DFT results

* Ag4Au4SeS3 (space group Cm): DFT-r2SCAN largest normal-mode wavenumber at the simulation cell's Brillouin-zone center 318.4 cm-1
* B2 TiRu (space group Pm-3m): DFT-PBEsol largest normal-mode wavenumber at the simulation cell's Brillouin-zone center 296.2 cm-1, polycrystalline Poisson's ratio ν (Hill average) 0.288, longitudinal sound velocity v<sub>l</sub> (polycrystalline) 6.662 km s⁻¹, polycrystalline transverse sound velocity 3.637 km s⁻¹, Debye temperature (elastic) 499.6 K